Calculated properties

tetragonal HfO2:Ba,Mo (P42/nmc, 6.25% Ba and 6.25% Mo relative to all cations) (fully relaxed Hf28Ba2Mo2O64 supercell, one special quasi-random structure) was studied in DFT (LDA) (remark: not checked against measurements; the tetragonal cell is distorted, and is tetragonal only on average), where its computed electronic band gap (counting any defect levels) equals 2.14 eV. Within RPBE + transition-state theory with r2SCAN vibrations, Al5Mo (R-3c) (ideal stoichiometry) (remark: the same calculation in r2SCAN missed its lab check on diffusion in compounds; a lower path may exist) is found to have an Arrhenius activation energy of the basal-plane mass-transport diffusion coefficient of complete formula units (not a tracer coefficient) at 300 °C of 4.49 eV, a common logarithm of the basal-plane net-transport diffusivity (not the tracer value) of whole formula units in cm²/s at 100 °C of -58.3, a common logarithm of the basal-plane net-transport diffusivity (not the tracer value) of whole formula units in cm²/s at 300 °C of -37.2 and a common logarithm of the basal-plane net-transport diffusivity (not the tracer value) of whole formula units in cm²/s at 400 °C of -31.3. Within optB88-vdW//rev-vdW-DF2, bromine transfer from adsorbed SiBrCH3 to the Si-terminated (10-11) surface of hexagonal MoSi2 to form adsorbed SiCH3 (remark: not checked against measurements; the surface itself rearranges) is found to have an energy of reaction with all species adsorbed separately of -0.44 eV. Mg at the Σ13 (320)[001] symmetric tilt grain boundary in fcc Cu (substituting for Cu 2.7 Å from the boundary plane, one solute atom per 0.69 nm²) was studied in DFT (r2SCAN) (remark: this method missed its lab check), where its solute binding energy relative to a substitutional site in bulk Cu, negative if bound equals -0.16 eV. Within detailed balance with unit sticking on optB88-vdW//rev-vdW-DF2, H2O/Ni(111) (remark: the same calculation in rev-vdW-DF2 missed its lab check on binding energies) is found to have a base-10 logarithm of the desorption rate constant in s⁻¹ at 200 °C of 10.4, a base-10 logarithm of the desorption rate constant in s⁻¹ at 300 °C of 11.0 and a base-10 logarithm of the desorption rate constant in s⁻¹ at 400 °C of 11.5. The reaction N-H* + MoCl5 → N-MoCl4* + HCl at a full inhibitor layer of CF3C2H4SH (bound by CF3C2H4SH + NH2* → C3H4SF3* + NH3; 3.4 per nm²), less one molecule per cell, on amorphous Si3N4 with 4.3 NH2 and 4.3 NH per nm² (1.16 nm² cell, gas at 10 Pa) was studied in transition-state theory on optB88-vdW//r2SCAN+rVV10 (remark: not checked against measurements; from a constrained structure, not a true saddle; its edge-sharing tetrahedra may be unusually reactive; one patch of a glass that a learned potential made; the reference layer relaxed to a lower form; the slab has a lower form; with estimated vibrations), where its common logarithm of the net per-site reaction rate in s⁻¹ at 250 °C, competition from other reactions ignored equals 0.3, its common logarithm of the net per-site reaction rate in s⁻¹ at 400 °C, competition from other reactions ignored equals -0.3 and its common logarithm of the net per-site reaction rate in s⁻¹ at 550 °C, competition from other reactions ignored equals -0.6. heavily lead-doped germanium (Fd-3m, 3.12% of sites substituted, 1.4×10²¹ cm⁻³) (periodic neutral impurities, r2SCAN lattice of the undoped host, spin-orbit coupling neglected, conduction band minimum taken at the L point) was studied in TASK on r2SCAN geometries (remark: not checked against measurements), where its energy of the Γ valley above the CBM (undoped) equals -0.077 eV, its doping-induced change in the conduction valley offset E_Γ − E_c equals 0.019 eV, its position of the conduction band's Δ minimum (k = 0.81 ΓX) with respect to E_c before doping equals 0.439 eV and its shift in CB valley position relative to E_C after doping, at 0.81 of the distance from the zone center to X equals -0.003 eV. Within DFT (LDA), wurtzite AlN with 4.17% Mg and 4.17% Ge on the cation sublattice (single-domain, fully relaxed Al44Mg2Ge2N48 supercell, one special quasi-random structure) (remark: not checked against measurements) is found to have a piezoelectric tensor component e33 of 1.61 C m⁻², a piezoelectric tensor component e31 of -0.65 C m⁻², a piezoelectric tensor component e15 of -0.37 C m⁻² and an effective piezoelectric stress coefficient e31,f of a clamped film of -1.14 C m⁻². Within DD-RSH-CAM, the As interstitial (As_i) in magnesium aluminate spinel (remark: the guest may have taken a host atom's site) is found to have a minimum As–Al interatomic distance in charge state -3 of 2.29 Å. Within RPBE-D3//r2SCAN+rVV10, GeEt4 adsorbed on hydroxylated α-Al2O3(0001), with 15.3 bridging OH per nm² (adsorbed without dissociation, 0.73/nm²) (remark: not checked against measurements) is found to have an adsorption energy (negative if bound) of -0.79 eV. Se on Te's site at the coherent twin boundary on (111) in CdTe (F-43m) (a rotation twin, charge 0) was studied in PBEsol on r2SCAN geometries (remark: not checked against measurements), where its segregation energy at the site closest to the fault plane (negative = bound) equals -0.002 eV. The H interstitial (H_i) in ordered Hf0.5Zr0.5O2 (Pc) (polar orthorhombic phase, Hf and Zr in alternate (001) planes, charge 0, spin 1/2, about C1 symmetry, nucleus: Hf with 7 O at 2.04 to 2.31 Å and 1 H at 2.41 Å, 3.37 Å from the atom with the most spin) was studied in PBEsol on HSE06 geometries (remark: this charge is never the stable one), where its spin density integrated over the atom's Voronoi cell equals 0.045 electrons. Within r2SCAN+rVV10, the etch step *HfF5 + *O + HF(g) + HF(g) → *HfF5-F + *O-H + HF(g) (HF splitting its H-F bond over HfF5 and O, with a second HF as the proton's relay) on amorphous HfO2 with 6.7 F per nm² (at a site where one Hf atom starts bonded to F at 1.89, F at 2.06, F at 2.09, F at 2.15, F at 2.16, O at 1.96 Å, 1.19 nm² cell) (remark: one patch of a glass that a learned potential made; one site of one small amorphous model; the surface is metastable, as it has a lower form) is found to have a d_Hf-F (new bond, product) of 1.93 Å and a d_O-H (new bond, product) of 0.97 Å. An O atom (bonded to 3 In; 3.95 Å from the defect) at an O vacancy (charge 0; the missing O was bonded to 2 In and 1 Ga; nearest metals Ga at 1.9 Å, In at 1.9 Å, In at 2.4 Å, Zn at 3.3 Å and Zn at 3.4 Å) in amorphous InGaZnO4 of low density (4.75 g/cm³) was studied in DFT (r2SCAN) (remark: not checked against measurements; a learned potential made the glass; the structure isn't a minimum in HSE06; with the core hole its sign may differ), where its initial-state oxygen 1s core-electron binding energy minus its mean value in the film without defects equals 0.15 eV and its initial-state contribution to the O 1s binding energy shift, referenced to the same atom with no defect present equals 0.06 eV. the aqueous conversion of [Ba(H2PO4)(H2O)8]⁺ (tricapped trigonal prismatic, singlet, ligand bound by 1 phosphoryl O, protonated at phosphoryl O ×2) to [Ba(H2PO4)(H2O)7]⁺ (square antiprismatic, singlet, ligand bound by 1 phosphoryl O, protonated at phosphoryl O ×2) (balanced by liquid water; ligand, in any protonation state: phosphate) was studied in r2SCAN-D4/SMD//B3LYP-D4 with no outer waters (remark: not checked against measurements), where its change in standard Gibbs free energy at 25 °C equals -5.1 kJ/mol. Al21Pd8 (I41/a) was studied in RPBE//rev-vdW-DF2 (remark: not checked against measurements; counts from a falsely ferromagnetic state of an element), where its Gibbs free energy of formation at 200 °C (harmonic approximation) equals -0.526 eV per atom, its Gibbs free energy of formation at 300 °C (harmonic approximation) equals -0.524 eV per atom and its Gibbs free energy of formation at 400 °C (harmonic approximation) equals -0.523 eV per atom.